Calculated properties

BeZr4Ta2Br12(3-10) slab (#2) | r2SCAN+rVV10 | E_surf: 0.23 J m-2
vanadium(II) phosphate (#166), neutral vanadium vacancy (Vac_V) | r2SCAN+U | vacancy-induced change in total magnetic moment: 1.77 Bohr magnetons
Cs2HgSe2 (#55) | r2SCAN+rVV10 | ρ: 5.19 g/cc | E_hull (compound itself excluded from the hull): -37 meV/atom | crystal binding energy relative to isolated atoms: 2.59 eV atom⁻¹
MgCdAs4(100) slab (#22) | r2SCAN (remark: perhaps lowered by a distortion) | E_surf: 0.63 J m-2
Mn2FeGaAl2 (#12) | r2SCAN | shear modulus of elasticity: 70 GPa | tensile modulus: 173 GPa
HfNbO3N (P-1) | r2SCAN | formation energy from the elements: -2.83 eV atom⁻¹
barium nickel tantalate (#164) | r2SCAN+U | ρ: 7.95 g/cc | E_hull (compound itself excluded from the hull): -55 meV/atom [experimental value: density 8.017 g/cm³ (1:2 ordered hexagonal perovskite, theoretical density from lattice parameters)]
Ag2CdO4 (#227) | r2SCAN | shear modulus of elasticity: 23 GPa | tensile modulus: 65 GPa
TlYTeSe (#166) | r2SCAN+rVV10 | total magnetic moment per atom: 0.00 μ_B/atom
Hf4ZrNi15 (P4/mmm) | r2SCAN | total magnetic moment per atom: 0.00 μ_B/atom
Rb2AgTaO4 (P4/mmm) | r2SCAN | total magnetic moment per atom: 0.00 μ_B/atom
strontium pyroantimonate (#227) | r2SCAN+rVV10 | volume per atom: 13.4 Å3/atom